With r2SCAN on r2SCAN+rVV10 geometries, we obtain for a surface Al atom (bonded to 4 O, and to F of the adsorbate; 1.4 Å below the adsorbate-free surface's top heavy atom) beside reacted MoF6 (split into F5MoO (with O from the slab, with no bond to the surface) and F (on Al)) on amorphous Al2O3 with 7.2 OH per nm² (coverage 0.90 per nm²) (remark: one small patch, and a learned potential made the glass; the surface is metastable, as it has a lower form; includes a rearrangement of the slab; other products may be lower) a Bader charge of Al (ground state) of 2.50 e and a Bader charge of Al (with the core hole, counting its charge) of 2.98 e. Calculations on an O–vacancy defect pair (O$_\text{N}$–V$_\text{N}$) in w-AlN (charge 0, atom: Al with 2 N at 1.92 to 1.93 Å and 1 O at 2.10 Å, 1.8 Å from the defect) with r²SCAN yield a Bader charge of Al (ground state) of 1.10 e and a change in the Bader charge of Al (from the perfect crystal) of -1.30 e. With r2SCAN on r2SCAN+rVV10 geometries, we obtain for a surface Al atom (bonded to 6 Ru and 4 Al, and to Cl of the adsorbate; level with the adsorbate-free surface's top heavy atom; one of 2 alike) beside reacted SnCl4 (split into Cl2Sn (on Ru) and 2 × Cl (on Al and Ru)) on RuAl(110) (clean surface) (coverage 1.00 per nm²) (remark: other products may be lower) a Bader charge of Al (ground state) of 1.93 e and a Bader charge of Al (with the core hole, counting its charge) of 0.60 e.